Crystal	Symmetry	Case	Theory	Remark	Result
GeSi₂O₆	C2	-	MACE-MPA-0+D3(BJ) (machine-learned potential)	-	atomic volume 13.0 Å³/atom
CaZn₂As₂	P-3m1	-	GGA-PBE	-	computed smallest valence-to-conduction band gap at the same k-point 0.390 eV
CsSbO₂	C2/c	(0 0 1)-oriented surface, film thickness 9.4 Å	HSE06@PBE	-	conduction band minimum below the vacuum level 1.65 eV
MoAlB MAB phase	-	(0 0 1)-oriented surface, film thickness 7.7 Å	GGA-PBE	doubtful: it includes the strain energy of another functional's geometry	γ_surf 2.77 J/m2
IrRu₃	Imm2	-	GGA-PBE	doubtful: it includes the strain energy of another functional's geometry	alloy formation energy referenced to the P63/mmc phases of ruthenium and iridium -63.85 meV atom⁻¹
ZrTiNO	R3m	neutral point defect Ti_Zr, vs. pure elements, 28 atoms/cell	SevenNet-0 (machine-learned potential)	-	formation energy E_f -0.35 eV
Hf₂CS	R-3m	neutral point defect Hᵢ, vs. pure elements, 28 atoms/cell	MS2	doubtful: it includes the strain energy of another functional's geometry	formation energy E_f 0.82 eV
Ba₂Sr₂BiSb	Imm2	-	GGA-PBEsol	-	atomic volume 39.9 Å³/atom
WMoTe₄	Pmma	-	PW91	-	computed smallest valence-to-conduction band gap at the same k-point 0.820 eV
TiNiSi2	P4/mmm	neutral Ni-on-Si antisite, 32-atom cell, from the pure elements	PET-OMat-S (machine-learned potential)	-	formation energy E_f -0.78 eV
Mg₂Zn₃CdO₆	Cm	-	GGA-PBEsol	-	E_form -1.76 eV per atom
B2 CoTi	Pm-3m	(1 1 0)-oriented surface, film thickness 6.3 Å	GGA-PBE	-	γ_surf 1.84 J/m2
HfZrGeSi3N8	Pm	-	GGA-PBE	doubtful: it includes the strain energy of another functional's geometry	E_form -0.84 eV per atom
BaAl₄	I4/mmm	neutral point defect V_Ba, Al-rich limit, 45-atom supercell	DFT-LDA	doubtful: it includes the strain energy of another functional's geometry	formation energy E_f 2.11 eV
HfTaTe₄	P-3m1	point defect Zr_Hf, site fraction 1/4	r2SCAN+D3(BJ)	-	unit-cell edge length a 3.827 angstrom; unit cell dimension c 13.58 angstrom; average nearest-neighbor distance at the 6-coordinate dopant site 2.873 angstrom; relative variation of the volume per atom -0.085 %
TiSTe	-	neutral point defect V_Te in a sheet, +3% in-plane biaxial strain, 36-atom supercell	GGA-PBEsol	-	height difference Δz between the highest and lowest atoms 3.184 angstrom; average outward movement of the atoms coordinating the defect site 0.301 angstrom; largest displacement of a host atom 0.321 angstrom